Calculated properties

Q: What does r2SCAN give for a neutral Pd vacancy in Y4Rh3Pd (space group P4/mmm) (32-atom cell)?
A: The average DOS within approximately ±0.4 eV of the Fermi level is 0.498 states/eV per atom.

Q: What does r2SCAN give for the HgSnS (010) surface (space group P2$_1$/m) (6.0 Å film) (remark: doubtful: it includes the strain energy of another functional's geometry)?
A: The surface formation energy is 0.23 J/m2.